Simulation summary

crystal, case, theory, remark, result
amorphous InGaZnO4 with a low mass density of 4.75 g cm⁻³, "Zn atom (bonded to 4 O; to 3 O without the defect; 3.29 Å from the defect) at an O vacancy (charge +2; the missing O was bonded to 1 In and 2 Ga; nearest metals In at 2.5 Å, Ga at 2.6 Å, Ga at 2.8 Å, Zn at 3.3 Å and Zn at 3.3 Å)", r2SCAN, "not checked against measurements; a learned potential made the glass; without the cell's charged background, about 0.2 eV higher per unit of positive charge; with the core hole its sign may differ", "Zn 1s binding energy shift in the initial-state approximation, relative to the Zn mean in the pristine film 0.50 eV; initial-state Zn 1s core-level binding energy shift relative to the same atom in the defect-free structure -0.24 eV"
a-In–Ga–Zn–O with cation ratio In:Ga:Zn = 3:1:2, "Zn atom (bonded to 4 O; 3.55 Å from the defect) at an O vacancy (charge +2; the missing O was bonded to 3 In; nearest metals In at 2.1 Å, In at 2.2 Å, In at 2.6 Å, In at 2.7 Å and Zn at 3.6 Å)", r2SCAN, "not checked against measurements; a learned potential made the glass; without the cell's charged background, about 0.2 eV higher per unit of positive charge; with the core hole its sign may differ", "Zn 1s binding energy shift in the initial-state approximation, relative to the Zn mean in the pristine film 0.58 eV; initial-state Zn 1s core-level binding energy shift relative to the same atom in the defect-free structure -0.09 eV"
amorphous In-Zn oxide (In:Zn = 1:3), "Zn atom (bonded to 5 O; 3.91 Å from the defect) at an O vacancy holding one H (charge -1; as H on metal; the missing O was bonded to 1 In and 3 Zn; nearest metals In at 1.4 Å, Zn at 1.8 Å, Zn at 2.1 Å, Zn at 2.7 Å and Zn at 3.3 Å)", r2SCAN, "not checked against measurements; a learned potential made the glass; it may ionize in a larger cell; metals trap two of the electrons, and in HSE06 such forms are almost never as stable as charge +1; without the cell's charged background, about 0.2 eV higher per unit of positive charge; with the core hole its sign may differ", "Zn 1s binding energy shift in the initial-state approximation, relative to the Zn mean in the pristine film -0.38 eV; initial-state Zn 1s core-level binding energy shift relative to the same atom in the defect-free structure -0.11 eV"
a-In–Ga–Zn–O with cation ratio In:Ga:Zn = 5:1:6, "Zn atom (bonded to 4 O; 2.48 Å from the defect) at interstitial H (charge +1; as a hydroxyl; nearest metals Zn at 2.5 Å, In at 2.5 Å, Ga at 2.6 Å, Zn at 2.7 Å and Zn at 3.0 Å)", r2SCAN, "not checked against measurements; a learned potential made the glass; includes a lasting rearrangement of the glass; without the cell's charged background, about 0.2 eV higher per unit of positive charge; with the core hole its sign may differ", "Zn 1s binding energy shift in the initial-state approximation, relative to the Zn mean in the pristine film -0.16 eV; initial-state Zn 1s core-level binding energy shift relative to the same atom in the defect-free structure 0.07 eV"
amorphous Ga-Zn oxide (Ga:Zn = 1:5), "Zn atom (bonded to 4 O; 3.60 Å from the defect) at an O vacancy holding one H (charge -1; as H on metal; the missing O was bonded to 2 Ga and 1 Zn; nearest metals Ga at 1.7 Å, Zn at 1.8 Å, Ga at 2.5 Å, Zn at 3.1 Å and Zn at 3.3 Å)", r2SCAN, "not checked against measurements; a learned potential made the glass; metals trap two of the electrons, and in HSE06 such forms are almost never as stable as charge +1; without the cell's charged background, about 0.2 eV higher per unit of positive charge; with the core hole its sign may differ", "Zn 1s binding energy shift in the initial-state approximation, relative to the Zn mean in the pristine film 0.22 eV; initial-state Zn 1s core-level binding energy shift relative to the same atom in the defect-free structure 0.17 eV"
a-In–Ga–Zn–O with cation ratio In:Ga:Zn = 2:1:1, "Zn atom (bonded to 4 O; 2.69 Å from the defect) at an O vacancy (charge 0; the missing O was bonded to 2 In and 2 Zn; nearest metals In at 1.3 Å, In at 1.8 Å, Zn at 2.3 Å, Zn at 2.7 Å and Ga at 3.5 Å)", r2SCAN, not checked against measurements; a learned potential made the glass; includes a lasting rearrangement of the glass; with the core hole its sign may differ, "Zn 1s binding energy shift in the initial-state approximation, relative to the Zn mean in the pristine film 0.60 eV; initial-state Zn 1s core-level binding energy shift relative to the same atom in the defect-free structure 0.08 eV"
amorphous In-Ga-Zn oxide (In:Ga:Zn = 1:4:1), "Zn atom (bonded to 4 O; 2.51 Å from the defect) at interstitial H (charge -1; as H on metal; nearest metals Ga at 1.6 Å, Zn at 2.5 Å, Ga at 2.7 Å, In at 2.9 Å and In at 3.3 Å)", r2SCAN, "not checked against measurements; a learned potential made the glass; usually not the lowest form at this charge; without the cell's charged background, about 0.2 eV higher per unit of positive charge; with the core hole its sign may differ", "Zn 1s binding energy shift in the initial-state approximation, relative to the Zn mean in the pristine film -0.15 eV; initial-state Zn 1s core-level binding energy shift relative to the same atom in the defect-free structure 0.09 eV"
a-In–Ga–Zn–O with cation ratio In:Ga:Zn = 1:2:1, "Zn atom (bonded to 4 O; 3.92 Å from the defect) at interstitial H (charge -1; as H on metal; nearest metals Zn at 1.5 Å, Ga at 2.1 Å, In at 3.3 Å, Zn at 3.4 Å and Ga at 3.5 Å)", r2SCAN, "not checked against measurements; a learned potential made the glass; usually not the lowest form at this charge; includes a lasting rearrangement of the glass; without the cell's charged background, about 0.2 eV higher per unit of positive charge; with the core hole its sign may differ", "Zn 1s binding energy shift in the initial-state approximation, relative to the Zn mean in the pristine film 0.10 eV; initial-state Zn 1s core-level binding energy shift relative to the same atom in the defect-free structure 0.03 eV"
amorphous In-Zn mixed oxide with a molar In-to-Zn ratio of 1:5, "Zn atom (bonded to 4 O; to 5 O without the defect; 2.12 Å from the defect) at an O vacancy (charge 0; the missing O was bonded to 1 In and 3 Zn; nearest metals Zn at 1.7 Å, Zn at 1.8 Å, Zn at 2.1 Å, In at 2.2 Å and Zn at 2.9 Å)", r2SCAN, not checked against measurements; a learned potential made the glass; it may ionize in a larger cell; with the core hole its sign may differ, "Zn 1s binding energy shift in the initial-state approximation, relative to the Zn mean in the pristine film 1.00 eV; initial-state Zn 1s core-level binding energy shift relative to the same atom in the defect-free structure 0.41 eV"
amorphous In-Ga-Zn oxide (In:Ga:Zn = 1:1:4), "Zn atom (bonded to 3 O; to 4 O without the defect; 2.00 Å from the defect) at an O vacancy (charge 0; the missing O was bonded to 4 Zn; nearest metals Zn at 1.7 Å, Zn at 1.8 Å, Zn at 2.0 Å, Zn at 2.1 Å and Zn at 2.8 Å)", r2SCAN, not checked against measurements; a learned potential made the glass; with the core hole its sign may differ, "Zn 1s binding energy shift in the initial-state approximation, relative to the Zn mean in the pristine film 0.70 eV; initial-state Zn 1s core-level binding energy shift relative to the same atom in the defect-free structure 0.67 eV"
a-In–Ga–Zn–O with cation ratio In:Ga:Zn = 5:1:3, "Zn atom (bonded to 4 O; 3.27 Å from the defect) at interstitial H (charge +1; as a hydroxyl; nearest metals Zn at 2.6 Å, In at 2.8 Å, Zn at 2.8 Å, In at 2.9 Å and Ga at 3.0 Å)", r2SCAN, "not checked against measurements; a learned potential made the glass; includes a lasting rearrangement of the glass; without the cell's charged background, about 0.2 eV higher per unit of positive charge; with the core hole its sign may differ", "Zn 1s binding energy shift in the initial-state approximation, relative to the Zn mean in the pristine film 0.36 eV; initial-state Zn 1s core-level binding energy shift relative to the same atom in the defect-free structure 0.18 eV"
a-In–Ga–Zn–O with cation ratio In:Ga:Zn = 1:3:2, "Zn atom (bonded to 4 O; 3.90 Å from the defect) at an O vacancy (charge +2; the missing O was bonded to 1 In, 1 Ga and 2 Zn; nearest metals In at 2.4 Å, Zn at 2.5 Å, Zn at 2.8 Å, Ga at 3.0 Å and Ga at 3.3 Å)", r2SCAN, "not checked against measurements; a learned potential made the glass; without the cell's charged background, about 0.2 eV higher per unit of positive charge; with the core hole its sign may differ", "Zn 1s binding energy shift in the initial-state approximation, relative to the Zn mean in the pristine film 0.01 eV; initial-state Zn 1s core-level binding energy shift relative to the same atom in the defect-free structure 0.23 eV"
a-In–Ga–Zn–O with cation ratio In:Ga:Zn = 10:1:1, "Zn atom (neighbours O at 1.90, 1.96, 2.00, 2.14 and 2.46 Å; nearest metal In at 2.90 Å), defect-free, quenched sample 1", r2SCAN, not checked against measurements; a learned potential made the glass, "Zn 1s binding energy shift in the initial-state approximation, relative to the Zn mean in the pristine film -0.25 eV"
amorphous Ga-Zn oxide (Ga:Zn = 1:2), "Zn atom (bonded to 4 O; 3.94 Å from the defect) at interstitial H (charge -1; as a hydroxyl; nearest metals Zn at 2.4 Å, Ga at 2.5 Å, Zn at 2.5 Å, Zn at 2.5 Å and Ga at 3.0 Å)", r2SCAN, "not checked against measurements; a learned potential made the glass; metals trap two of the electrons, and in HSE06 such forms are almost never as stable as charge +1; without the cell's charged background, about 0.2 eV higher per unit of positive charge; with the core hole its sign may differ", "Zn 1s binding energy shift in the initial-state approximation, relative to the Zn mean in the pristine film 0.44 eV; initial-state Zn 1s core-level binding energy shift relative to the same atom in the defect-free structure 0.52 eV"
amorphous In-Zn mixed oxide with a molar In-to-Zn ratio of 1:1, "Zn atom (bonded to 4 O; 3.45 Å from the defect) at an O vacancy (charge 0; the missing O was bonded to 3 In and 1 Zn; nearest metals Zn at 1.9 Å, In at 2.1 Å, In at 2.2 Å, In at 2.7 Å and Zn at 3.3 Å)", r2SCAN, not checked against measurements; a learned potential made the glass; the structure isn't a minimum in HSE06; it may ionize in a larger cell; with the core hole its sign may differ, "Zn 1s binding energy shift in the initial-state approximation, relative to the Zn mean in the pristine film -0.30 eV; initial-state Zn 1s core-level binding energy shift relative to the same atom in the defect-free structure -0.05 eV"
a-In–Ga–Zn–O with cation ratio In:Ga:Zn = 1:1:2, "Zn atom (bonded to 4 O; 3.44 Å from the defect) at an O vacancy (charge +2; the missing O was bonded to 1 In and 3 Zn; nearest metals In at 2.1 Å, Zn at 2.3 Å, Zn at 2.5 Å, Zn at 2.8 Å and Ga at 3.4 Å)", r2SCAN, "not checked against measurements; a learned potential made the glass; without the cell's charged background, about 0.2 eV higher per unit of positive charge; with the core hole its sign may differ", "Zn 1s binding energy shift in the initial-state approximation, relative to the Zn mean in the pristine film 0.01 eV; initial-state Zn 1s core-level binding energy shift relative to the same atom in the defect-free structure -0.23 eV"